BaAg2GeS4 (I-42m) was studied in r²SCAN+rVV10, where its surface energy γ of the (001) face with its energetically favored termination equals 0.499 J/m2.
Within r²SCAN+rVV10, Ba4GeAs4 (P-43n) is found to have a surface energy γ of the (001) face with its energetically favored termination of 0.523 J/m2.
Within r²SCAN+rVV10, lanthanum zirconate pyrochlore is found to have a surface energy γ of the (001) face with its energetically favored termination of 1.696 J/m2.
Within r²SCAN, Zr4PdCd (P4/mmm) (face: (0 0 1)) is found to have a surface energy γ of the (001) face with its energetically favored termination of 1.02 J/m2 and a (001) work function for the energetically most favorable termination of 3.50 eV.
Within r²SCAN, pyrochlore yttrium dititanate (Fd-3m) (face: (0 0 1)) is found to have a surface energy γ of the (001) face with its energetically favored termination of 1.318 J/m2.
Within r²SCAN+rVV10, MgHg2ZnTe4 (I-42m) (face: (0 0 1)) is found to have a surface energy γ of the (001) face with its energetically favored termination of 0.27 J/m2.